DFT results

At the r²SCAN level, Cu4Au3Al in Immm, No. 71 shows a plasma frequency ω_p of 6.43 eV, a root mean square (RMS) electron velocity on the Fermi surface of 9.78 ×10⁵ m/s, a ρλ of 12.1 ×10⁻¹⁶ Ω m², a lowest plasma frequency ω_p of 5.53 eV, a largest intraband plasma frequency of 7.06 eV and a resistivity–mean free path product along the best axis of 10.3 ×10⁻¹⁶ Ω m².
According to r²SCAN, Hf3Ni2Si3 in Cmcm, No. 63 has a plasma frequency ω_p of 3.35 eV, a root mean square (RMS) electron velocity on the Fermi surface of 4.03 ×10⁵ m/s, a ρλ of 18.5 ×10⁻¹⁶ Ω m², a lowest plasma frequency ω_p of 2.67 eV, a largest intraband plasma frequency of 3.65 eV and a resistivity–mean free path product along the best axis of 15.7 ×10⁻¹⁶ Ω m².
According to r²SCAN, MnPtCuGa in F-43m, No. 216 has a plasma frequency ω_p of 6.82 eV, a root mean square (RMS) electron velocity on the Fermi surface of 8.80 ×10⁵ m/s, a ρλ of 9.64 ×10⁻¹⁶ Ω m² and a transport spin polarization P_t of 46 %.
According to r²SCAN, LaAu4Zn9 in I4/mcm, No. 140 has a plasma frequency ω_p of 3.95 eV, a root mean square (RMS) electron velocity on the Fermi surface of 5.12 ×10⁵ m/s, a ρλ of 17.7 ×10⁻¹⁶ Ω m², a lowest plasma frequency ω_p of 3.87 eV, a largest intraband plasma frequency of 3.98 eV and a resistivity–mean free path product along the best axis of 17.6 ×10⁻¹⁶ Ω m².
According to r²SCAN, EuTl2 in P63/mmc, No. 194 has a plasma frequency ω_p of 1.98 eV, a root mean square (RMS) electron velocity on the Fermi surface of 4.64 ×10⁵ m/s, a ρλ of 63.5 ×10⁻¹⁶ Ω m², a lowest plasma frequency ω_p of 1.60 eV, a largest intraband plasma frequency of 2.14 eV and a resistivity–mean free path product along the best axis of 56.9 ×10⁻¹⁶ Ω m².
At the r²SCAN level, VZn8 in I4/mmm, No. 139 shows a plasma frequency ω_p of 3.66 eV, a root mean square (RMS) electron velocity on the Fermi surface of 4.49 ×10⁵ m/s, a ρλ of 18.8 ×10⁻¹⁶ Ω m², a lowest plasma frequency ω_p of 3.39 eV, a largest intraband plasma frequency of 4.14 eV and a resistivity–mean free path product along the best axis of 15.6 ×10⁻¹⁶ Ω m².
According to r²SCAN, SrN2 in I4/mmm, No. 139 has a plasma frequency ω_p of 0.37 eV, a root mean square (RMS) electron velocity on the Fermi surface of 1.73 ×10⁵ m/s, a ρλ of 718 ×10⁻¹⁶ Ω m², a lowest plasma frequency ω_p of 0.27 eV, a largest intraband plasma frequency of 0.52 eV and a resistivity–mean free path product along the best axis of 440 ×10⁻¹⁶ Ω m².
At the r²SCAN level, Ti4CoGa3 in Pmm2, No. 25 shows a plasma frequency ω_p of 2.80 eV, a root mean square (RMS) electron velocity on the Fermi surface of 2.61 ×10⁵ m/s, a ρλ of 18.5 ×10⁻¹⁶ Ω m², a lowest plasma frequency ω_p of 1.04 eV, a largest intraband plasma frequency of 4.30 eV and a resistivity–mean free path product along the best axis of 8.69 ×10⁻¹⁶ Ω m².
At the r²SCAN level, La3Pd4Ga4 in Immm, No. 71 shows a plasma frequency ω_p of 3.62 eV, a root mean square (RMS) electron velocity on the Fermi surface of 4.10 ×10⁵ m/s, a ρλ of 16.2 ×10⁻¹⁶ Ω m², a lowest plasma frequency ω_p of 2.45 eV, a largest intraband plasma frequency of 4.43 eV and a resistivity–mean free path product along the best axis of 10.8 ×10⁻¹⁶ Ω m².
According to r²SCAN, La2NiPt4Ga3 in P-4m2, No. 115 has a plasma frequency ω_p of 3.31 eV, a root mean square (RMS) electron velocity on the Fermi surface of 3.97 ×10⁵ m/s, a ρλ of 18.9 ×10⁻¹⁶ Ω m², a lowest plasma frequency ω_p of 2.51 eV, a largest intraband plasma frequency of 3.65 eV and a resistivity–mean free path product along the best axis of 15.6 ×10⁻¹⁶ Ω m².
At the r²SCAN level, CaPd3Sn2 in P6/mmm shows a plasma frequency ω_p of 4.92 eV, a root mean square (RMS) electron velocity on the Fermi surface of 6.30 ×10⁵ m/s, a ρλ of 14.4 ×10⁻¹⁶ Ω m², a lowest plasma frequency ω_p of 3.75 eV, a largest intraband plasma frequency of 6.67 eV and a resistivity–mean free path product along the best axis of 9.18 ×10⁻¹⁶ Ω m².
According to r²SCAN, MnCuAu2 in I4/mmm has a plasma frequency ω_p of 6.22 eV, a root mean square (RMS) electron velocity on the Fermi surface of 8.61 ×10⁵ m/s, a ρλ of 11.3 ×10⁻¹⁶ Ω m², a lowest plasma frequency ω_p of 6.11 eV, a largest intraband plasma frequency of 6.27 eV and a resistivity–mean free path product along the best axis of 11.1 ×10⁻¹⁶ Ω m².
At the r²SCAN level, YFe10Si2 in Immm shows a plasma frequency ω_p of 3.48 eV, a root mean square (RMS) electron velocity on the Fermi surface of 3.20 ×10⁵ m/s, a ρλ of 15.9 ×10⁻¹⁶ Ω m², a lowest plasma frequency ω_p of 3.27 eV, a largest intraband plasma frequency of 3.76 eV and a resistivity–mean free path product along the best axis of 14.9 ×10⁻¹⁶ Ω m².
At the r²SCAN level, La3Y in C2/m, No. 12 shows a plasma frequency ω_p of 2.83 eV, a root mean square (RMS) electron velocity on the Fermi surface of 2.93 ×10⁵ m/s, a ρλ of 19.3 ×10⁻¹⁶ Ω m², a lowest plasma frequency ω_p of 2.61 eV, a largest intraband plasma frequency of 3.08 eV and a resistivity–mean free path product along the best axis of 16.6 ×10⁻¹⁶ Ω m².
According to r²SCAN, V6Cr5Si in Immm, No. 71 has a plasma frequency ω_p of 3.47 eV, a root mean square (RMS) electron velocity on the Fermi surface of 2.83 ×10⁵ m/s, a ρλ of 12.3 ×10⁻¹⁶ Ω m², a lowest plasma frequency ω_p of 3.11 eV, a largest intraband plasma frequency of 4.02 eV and a resistivity–mean free path product along the best axis of 9.23 ×10⁻¹⁶ Ω m².
According to r²SCAN, Cr3PtP4 in Pm, No. 6 has a plasma frequency ω_p of 2.13 eV, a root mean square (RMS) electron velocity on the Fermi surface of 2.47 ×10⁵ m/s, a ρλ of 28.4 ×10⁻¹⁶ Ω m², a lowest plasma frequency ω_p of 1.61 eV, a largest intraband plasma frequency of 2.64 eV and a resistivity–mean free path product along the best axis of 18.3 ×10⁻¹⁶ Ω m².
At the r²SCAN level, Sr2Pt2Al in C2/c, No. 15 shows a plasma frequency ω_p of 2.11 eV, a root mean square (RMS) electron velocity on the Fermi surface of 3.88 ×10⁵ m/s, a ρλ of 49.8 ×10⁻¹⁶ Ω m², a lowest plasma frequency ω_p of 1.66 eV, a largest intraband plasma frequency of 2.74 eV and a resistivity–mean free path product along the best axis of 33.5 ×10⁻¹⁶ Ω m².
At the r²SCAN level, MnIr4Al5 in P4/mmm, No. 123 shows a plasma frequency ω_p of 3.75 eV, a root mean square (RMS) electron velocity on the Fermi surface of 6.58 ×10⁵ m/s, a ρλ of 25.1 ×10⁻¹⁶ Ω m², a lowest plasma frequency ω_p of 2.92 eV, a largest intraband plasma frequency of 4.11 eV and a resistivity–mean free path product along the best axis of 20.9 ×10⁻¹⁶ Ω m².
According to r2SCAN+rVV10, sulphotsumoite (Bi3Te2S) has a plasma frequency ω_p of 0.31 eV, a root mean square (RMS) electron velocity on the Fermi surface of 2.74 ×10⁵ m/s, a lowest plasma frequency ω_p of 0.08 eV and a largest intraband plasma frequency of 0.37 eV.
According to r²SCAN, Zr2Ni9Ga in P4/mmm, No. 123 has a plasma frequency ω_p of 2.16 eV, a root mean square (RMS) electron velocity on the Fermi surface of 2.23 ×10⁵ m/s, a ρλ of 33.4 ×10⁻¹⁶ Ω m², a lowest plasma frequency ω_p of 1.95 eV, a largest intraband plasma frequency of 2.26 eV and a resistivity–mean free path product along the best axis of 30.3 ×10⁻¹⁶ Ω m².
According to r²SCAN, CaAgGa4 in Cmcm, No. 63 has a plasma frequency ω_p of 4.58 eV, a root mean square (RMS) electron velocity on the Fermi surface of 7.95 ×10⁵ m/s, a ρλ of 19.9 ×10⁻¹⁶ Ω m², a lowest plasma frequency ω_p of 3.82 eV, a largest intraband plasma frequency of 5.54 eV and a resistivity–mean free path product along the best axis of 14.5 ×10⁻¹⁶ Ω m².
According to r²SCAN, Cr2FeNi9 in P4/mmm, No. 123 has a plasma frequency ω_p of 3.60 eV, a root mean square (RMS) electron velocity on the Fermi surface of 2.38 ×10⁵ m/s, a ρλ of 10.8 ×10⁻¹⁶ Ω m², a lowest plasma frequency ω_p of 2.98 eV, a largest intraband plasma frequency of 3.87 eV and a resistivity–mean free path product along the best axis of 9.44 ×10⁻¹⁶ Ω m².
According to r²SCAN, Y2Ni4Ge3P in P4mm, No. 99 has a plasma frequency ω_p of 4.55 eV, a root mean square (RMS) electron velocity on the Fermi surface of 4.79 ×10⁵ m/s, a ρλ of 12.1 ×10⁻¹⁶ Ω m², a lowest plasma frequency ω_p of 3.98 eV, a largest intraband plasma frequency of 5.51 eV and a resistivity–mean free path product along the best axis of 9.41 ×10⁻¹⁶ Ω m².
At the r²SCAN level, Sc4Pt3In in P4/mmm shows a plasma frequency ω_p of 4.87 eV, a root mean square (RMS) electron velocity on the Fermi surface of 5.70 ×10⁵ m/s, a ρλ of 12.3 ×10⁻¹⁶ Ω m², a lowest plasma frequency ω_p of 4.63 eV, a largest intraband plasma frequency of 4.98 eV and a resistivity–mean free path product along the best axis of 11.9 ×10⁻¹⁶ Ω m².
At the r²SCAN level, HfTi3C2As2 in P3m1, No. 156 shows a plasma frequency ω_p of 3.94 eV, a root mean square (RMS) electron velocity on the Fermi surface of 3.44 ×10⁵ m/s, a ρλ of 11.7 ×10⁻¹⁶ Ω m², a lowest plasma frequency ω_p of 3.59 eV, a largest intraband plasma frequency of 4.10 eV and a resistivity–mean free path product along the best axis of 11.1 ×10⁻¹⁶ Ω m².
At the r²SCAN level, CaPtAs in P-6m2, No. 187 shows a plasma frequency ω_p of 4.98 eV, a root mean square (RMS) electron velocity on the Fermi surface of 6.16 ×10⁵ m/s, a ρλ of 15.1 ×10⁻¹⁶ Ω m², a lowest plasma frequency ω_p of 1.13 eV, a largest intraband plasma frequency of 6.05 eV and a resistivity–mean free path product along the best axis of 10.5 ×10⁻¹⁶ Ω m².
According to r²SCAN, Zr3Cu4Sn4 in I-42m, No. 121 has a plasma frequency ω_p of 0.25 eV, a root mean square (RMS) electron velocity on the Fermi surface of 1.66 ×10⁵ m/s, a lowest plasma frequency ω_p of 0.24 eV and a largest intraband plasma frequency of 0.28 eV.
According to r²SCAN, YSc4Zr in Amm2, No. 38 has a plasma frequency ω_p of 2.18 eV, a root mean square (RMS) electron velocity on the Fermi surface of 2.05 ×10⁵ m/s, a ρλ of 22.1 ×10⁻¹⁶ Ω m², a lowest plasma frequency ω_p of 1.27 eV, a largest intraband plasma frequency of 2.52 eV and a resistivity–mean free path product along the best axis of 17.0 ×10⁻¹⁶ Ω m².
At the r²SCAN level, V3Ga in P4/mmm, No. 123 shows a plasma frequency ω_p of 2.56 eV, a root mean square (RMS) electron velocity on the Fermi surface of 2.44 ×10⁵ m/s, a ρλ of 20.1 ×10⁻¹⁶ Ω m², a lowest plasma frequency ω_p of 2.29 eV, a largest intraband plasma frequency of 3.04 eV and a resistivity–mean free path product along the best axis of 13.6 ×10⁻¹⁶ Ω m².
According to r²SCAN, ZrCu4Zn8 in I4/mmm, No. 139 has a plasma frequency ω_p of 4.44 eV, a root mean square (RMS) electron velocity on the Fermi surface of 5.63 ×10⁵ m/s, a ρλ of 15.0 ×10⁻¹⁶ Ω m², a lowest plasma frequency ω_p of 4.17 eV, a largest intraband plasma frequency of 4.94 eV and a resistivity–mean free path product along the best axis of 13.0 ×10⁻¹⁶ Ω m².
At the r²SCAN level, Ag2V3TeS6 in Amm2, No. 38 shows a plasma frequency ω_p of 1.44 eV, a root mean square (RMS) electron velocity on the Fermi surface of 1.98 ×10⁵ m/s, a ρλ of 50.2 ×10⁻¹⁶ Ω m², a lowest plasma frequency ω_p of 0.76 eV, a largest intraband plasma frequency of 1.73 eV and a resistivity–mean free path product along the best axis of 34.9 ×10⁻¹⁶ Ω m².
According to r²SCAN, Y2Ag3In in Fmmm, No. 69 has a plasma frequency ω_p of 3.90 eV, a root mean square (RMS) electron velocity on the Fermi surface of 4.55 ×10⁵ m/s, a ρλ of 16.5 ×10⁻¹⁶ Ω m², a lowest plasma frequency ω_p of 3.55 eV, a largest intraband plasma frequency of 4.45 eV and a resistivity–mean free path product along the best axis of 12.9 ×10⁻¹⁶ Ω m².